{"formula": "unsupported 8-cation-layer ZrO₂ (010) slab cleaved from the antipolar Pbca phase", "case": "indices in the a, b, c = 10.1, 5.3, 5.1 Å setting, adsorbate-free", "xc": "r²SCAN+rVV10", "remark": "not checked against measurements; the k-mesh can miss a band edge", "electron affinity (from the bulk band edge, mean of both faces) [eV]": 4.58}
{"formula": "substrate-free HfO₂ film with a thickness of 3 cation layers, cut parallel to the (111) plane of the polar Pca21 crystal", "case": "Ps along c, 1 × (F⁻ adsorbed on the + face, F replacing O on the − face) per cell of area 45 Å²", "xc": "r²SCAN+rVV10", "remark": "not checked against measurements; the k-mesh can miss a band edge", "electron affinity (from the bulk band edge, polarization's positive face) [eV]": 2.94, "electron affinity (from the bulk band edge, polarization's negative face) [eV]": 2.39}
{"formula": "a free-standing (010) film of 6 cation layers cut from polar orthorhombic (Pca21) Hf0.5Zr0.5O2", "case": "polar axis c, Hf and Zr in alternate planes, with 1 NH3 taken up on each face per 27 Å² cell", "xc": "r²SCAN+rVV10", "remark": "not checked against measurements; sensitive to the arrangement of H; the k-mesh can miss a band edge", "electron affinity (from the bulk band edge, mean of both faces) [eV]": 1.09}